Formula; Space group; Theory; Result
AsI3; R-3; r2SCAN+rVV10; nearest neighbours (As–I) 2.69 Å
Li2PaWO6; P-1; r2SCAN meta-GGA; "field gradient Vzz (Li) 0.17 ×10²¹ V/m²; field gradient's asymmetry (Li) 0.19; quadrupole coupling size (Li) 0.161 MHz; highest NQR line (Li) 0.081 MHz; field gradient Vzz (W) 9.23 ×10²¹ V/m²; field gradient's asymmetry (W) 0.68"